Computed values

Formula & Space group & Functional & Shear modulus [GPa] & Young's modulus [GPa] \\
\hline
Tl₂In₂GaPb₅ & P4/mmm & PBEsol & 9 & 25 \\
TlCoO₃ & Pnma & r2SCAN+U & 104 & 269 \\